We ran PET-OMat-S (machine-learned potential) on PtNiSi2 (space group P21/m) (Pm order with 50% unlike pairs) and found that its V/N is 14 Å^3/atom.
When Ge3Si5 (space group Amm2) (+2% biaxial strain in the (100) plane) is calculated with GFN1-xTB (tight binding), the energy relative to the unstrained structure is 8.500 meV per atom and the average of the two in-plane principal stresses (tension taken as positive) is 2.892 GPa.